## ordered PbSnS₁.₅Se₀.₅ [P4mm]
HISS+SOC results
theoretical smallest direct gap: 0.267 eV

## Al₂Ga₃N₂P₃ [I4̄m2], neutral N-on-P antisite (N_P) (next to 4 Al), pure-element reservoirs, 50-atom supercell
HSE06 results
defect formation energy: -1.04 eV

## ordered NbW₀.₂Mo₀.₈ [P4/mmm]
PET-OMAD-S (machine-learned potential) results
bulk modulus: 205 GPa

## V2TiMoO8 [Immm]
LDA results
remark: doubtful: it includes the strain energy of another functional's geometry
energy of formation: -2.85 eV per atom

## Sn₂CdPb₃Te₆ [Pm], neutral Te vacancy defect (Vac_Te) (next to 2 Cd, 2 Pb and 2 Sn), pure-element reservoirs, 24-atom supercell
TM results
remark: doubtful: it includes the strain energy of another functional's geometry
defect formation energy: 2.09 eV

## ordered Sc₂Mo₀.₅W₀.₅O₆ [Amm2]
GGA-PBEsol results
remark: doubtful
hole mass (harmonic mean over directions): 1.869 m_e

## CuNi₅ [P4/mmm]
PET-OMat-S (machine-learned potential) results
volume: 10.9 Å³ per atom

## GaAgCa₂Se₄ [I4̄2m]
PET-OMat-S (machine-learned potential) results
volume: 30.7 Å³ per atom